Task: estimate the rev-vdW-DF2 result for Sc4WMn5 (P4/mmm).
Answer: net spin moment 0.50 μ_B/atom

Task: estimate the DFT-LDA result for HfMo2CrN4 (P3m1).
Answer: net spin moment 0.17 μ_B/atom

Task: estimate the DFT (PBEsol) result for Y2Fe3RuGe4 (C222).
Answer: net spin moment 0.15 μ_B/atom

Q: What does DFT (PBEsol) give for Mg2DyIn3 (Cmmm)?
A: The net spin moment is 0.78 μ_B/atom.

Q: What does r2SCAN+rVV10 give for C4H8CuN2O4 (P21/c) (at 2 GPa)?
A: The net spin moment is 0.05 μ_B/atom.

Q: What does DFT (PBEsol) give for YTiTa2O8 (I-4)?
A: The net spin moment is 0.08 μ_B/atom.

Task: estimate the DFT-LDA result for CrMnPd6 (P4/mmm) (in the CrMnNi6 lattice).
Answer: net spin moment 0.71 μ_B/atom

Task: estimate the optPBE-vdW result for NiAuPd3Ag (P-6m2).
Answer: net spin moment 0.17 μ_B/atom

Q: What does HSE12s give for A-site-ordered spinel CuInCr4Se8 (parallel spin alignment)?
A: The net spin moment is 0.86 μ_B/atom.

Task: estimate the DFT (PBEsol) result for CrHfF6 (I4/mmm) (↑↓↑↓ spin stacking of (101) planes).
Answer: net spin moment 0.00 μ_B/atom

Q: What does DFT-LDA give for TiTaCo3Ir (R3m)?
A: The net spin moment is 0.37 μ_B/atom.

Task: estimate the r2SCAN meta-GGA result for V2Al (I4/mcm).
Answer: net spin moment 0.34 μ_B/atom

Task: estimate the LDA+U result for CdVF6 (Fm-3m) (ferromagnetic configuration).
Answer: net spin moment 0.12 μ_B/atom

Q: What does MS-PBEl give for H4CuO2F2 (C2/m)?
A: The net spin moment is 0.11 μ_B/atom.

Q: What does HSE06 hybrid DFT give for Fe7Ni (I4/mmm)?
A: The net spin moment is 2.55 μ_B/atom.

Task: estimate the PBEsol+SOC result for Fe2Ru9Cu (P4/mmm).
Answer: net spin moment 0.07 μ_B/atom

Q: What does DFT-LDA give for HfZrIr2Co2Pb2 (P-4m2)?
A: The net spin moment is 0.20 μ_B/atom.

Q: What does DFT (PBEsol) give for Ag4Co (Ibam)?
A: The net spin moment is 0.32 μ_B/atom.

Q: What does r2SCAN+D3(BJ) give for C12H11Cl3CoN6 (P-1) (at 2 GPa)?
A: The net spin moment is 0.09 μ_B/atom.

Task: estimate the DFT-LDA result for Fe7Pt (I4/mmm).
Answer: net spin moment 2.07 μ_B/atom

Task: estimate the DFT (PBEsol) result for AlB2-type chromium diboride.
Answer: net spin moment 0.22 μ_B/atom

Task: estimate the DFT (PBEsol) result for Ni2Mo3O8 (P63mc) (+2% uniaxial strain along [0001]) (remark: doubtful: a label or description may not fit the structure that was computed).
Answer: net spin moment 0.30 μ_B/atom

Q: What does r2SCAN meta-GGA give for BaEr2NiO5 (Immm)?
A: The net spin moment is 0.89 μ_B/atom.

Task: estimate the PBEsol+SOC result for CoAu4Mg3 (I4/mmm).
Answer: net spin moment 0.20 μ_B/atom

Task: estimate the revTPSS result for ZrV3N4 (Cmmm) (remark: doubtful).
Answer: net spin moment 0.18 μ_B/atom

Task: estimate the vdW-DF2 result for TiReFe4 (F-43m).
Answer: net spin moment 0.87 μ_B/atom

Task: estimate the r2SCAN-L result for ZrMnPt2 (Pmmm) (+1% (001) biaxial strain) (remark: not the ground state).
Answer: net spin moment 0.00 μ_B/atom

Task: estimate the mBEEF result for TiMnRuAl (F-43m) (spins up-up-down-down).
Answer: net spin moment 0.00 μ_B/atom

Task: estimate the r2SCAN meta-GGA result for Hf2Ir2Co2InGa (P-4m2).
Answer: net spin moment 0.25 μ_B/atom

Q: What does DFT (PBEsol) give for PuGa2 (P6/mmm) (+2.25% biaxial strain parallel to (11-20), zero out-of-plane strain)?
A: The net spin moment is 1.87 μ_B/atom.

Q: What does r2SCAN meta-GGA give for W5Mn (Cmmm)?
A: The net spin moment is 0.34 μ_B/atom.

Q: What does MS-B86bl give for YbMn2Ge2 (I4/mmm) (remark: not the ground state; 4f moments left out)?
A: The net spin moment is 0.95 μ_B/atom.